compound, symmetry, theory, result
hexagonal Pt2SnSb, #187, DFT (PBEsol), magnetic moment 0.00 μB/atom
hexagonal DyNiZn, #189, DFT (r2SCAN), atomic volume 17.4 Å³ per atom
monoclinic PtSnO4, #14, r2SCAN+rVV10, magnetic moment 0.00 μB/atom
BaO, P63/mmc, DFT (r2SCAN), ⟨γ⟩_Wulff 0.67 J/m^2; flatness of the equilibrium crystal shape 1; particle elongation (Gibbs–Wulff construction) 1.2; equilibrium morphology sphericity 0.95; formation energy at a particle size of 5 nm -2.637 eV atom⁻¹